Computed values

Pt6Si5 in P21/m, at 600 K; DFT-r2SCAN; ω at 50% κph accumulation (100 nm grains) 44 cm^-1; ω at 90% κph accumulation (100 nm grains) 116 cm^-1
kesterite-type copper zinc silicon selenide; DFT-r2SCAN; r.m.s. amplitude of thermal vibration of Cu along the c-axis at T = 298 K 0.126 Å; rms displacement of Cu perpendicular to c at 298 K 0.128 Å; r.m.s. amplitude of thermal vibration of Zn along the c-axis at T = 298 K 0.111 Å; rms displacement of Zn perpendicular to c at 298 K 0.113 Å; r.m.s. amplitude of thermal vibration of Si along the c-axis at T = 298 K 0.087 Å; rms displacement of Si perpendicular to c at 298 K 0.089 Å